DFT (PBEsol) gives Cs<sub>2</sub>KInCl<sub>6</sub> (R-3) (remark: doubtful: the cell and its end members may not have kept one structure) a K<sub>3</sub>InCl<sub>6</sub>–Cs<sub>3</sub>InCl<sub>6</sub> mixing energy (R-3 endmembers as reference) of -21.08 meV per atom.